Simulation summary

Compound  Case  Method  Remark  Result
low-density a-InGaZnO4 model with ρ = 4.75 g·cm⁻³  Ga atom (bonded to 4 O; 3.96 Å from the defect) at an O vacancy (charge 0; the missing O was bonded to 2 In and 1 Ga; nearest metals Ga at 1.4 Å, In at 1.7 Å, In at 2.3 Å, Ga at 3.3 Å and Zn at 3.8 Å)  HSE06 on r²SCAN geometries  such values missed their lab check; a learned potential made the glass  ⁷¹Ga C_Q 13.0 MHz
amorphous InGaZnO_x (In/Ga/Zn molar ratio 2/2/1)  Ga atom (neighbours O at 1.86, 1.87 and 1.88 Å; H at 1.57 Å; nearest metal Zn at 3.14 Å; 1.57 Å from the defect) at interstitial H (charge -1; as H on metal; nearest metals Ga at 1.6 Å, Ga at 2.4 Å, Zn at 2.5 Å, Zn at 3.0 Å and In at 3.5 Å)  LAK on r²SCAN geometries  such values missed their lab check; a learned potential made the glass; usually not the lowest form at this charge; includes a lasting rearrangement of the glass  ⁷¹Ga C_Q -17.0 MHz; asymmetry parameter of the nuclear quadrupole interaction 0.70
amorphous InGaZnO_x (In/Ga/Zn molar ratio 1/3/2)  Ga atom (neighbours O at 1.80, 1.82 and 1.85 Å; H at 1.67 Å; nearest metal Ga at 2.83 Å; 1.67 Å from the defect) at an O vacancy holding one H (charge +1; as H on metal; the missing O was bonded to 2 Ga and 1 Zn; nearest metals Ga at 2.0 Å, Ga at 2.0 Å, Zn at 2.9 Å, Ga at 3.2 Å and Ga at 3.3 Å)  LAK on r²SCAN geometries  such values missed their lab check; a learned potential made the glass  ⁷¹Ga C_Q 15.1 MHz; asymmetry parameter of the nuclear quadrupole interaction 0.86
amorphous In-Ga mixed oxide with a molar In-to-Ga ratio of 1:1  Ga atom (bonded to 5 O; 3.96 Å from the defect) at interstitial H (charge -1; as H on metal; nearest metals Ga at 1.7 Å, In at 2.0 Å, In at 2.7 Å, Ga at 3.0 Å and In at 3.6 Å)  LAK on r²SCAN geometries  such values missed their lab check; a learned potential made the glass; usually not the lowest form at this charge  ⁷¹Ga C_Q 19.5 MHz
amorphous Ga2O3 (a-Ga2O3)  Ga atom (bonded to 4 O; 3.53 Å from the defect) at an O vacancy (charge +2; the missing O was bonded to 3 Ga; nearest metals Ga at 1.7 Å, Ga at 2.0 Å, Ga at 2.0 Å, Ga at 3.0 Å and Ga at 3.5 Å)  LAK on r²SCAN geometries  such values missed their lab check; a learned potential made the glass; includes a lasting rearrangement of the glass  ⁷¹Ga C_Q 23.8 MHz
amorphous In-Ga-Zn oxide (In:Ga:Zn = 2:1:1)  Ga atom (bonded to 4 O at 1.83 to 1.90 Å) (the higher in coupling of 2 such), defect-free, quenched sample 7  HSE06 on r²SCAN geometries  such values missed their lab check; a learned potential made the glass  ⁷¹Ga C_Q 19.9 MHz
amorphous In-Ga mixed oxide with a molar In-to-Ga ratio of 1:5  Ga atom (bonded to 4 O at 1.81 to 1.90 Å), defect-free, melt-quenched sample 2  r²SCAN with semicore states  such values missed their lab check; a learned potential made the glass  ⁷¹Ga C_Q 11.6 MHz